Computed values

Q: What does DFT (r2SCAN) give for UMg16Al12 (I-43m) (remark: the magnetic order is undecided)?
A: The net spin moment is 0.1 μ_B/atom.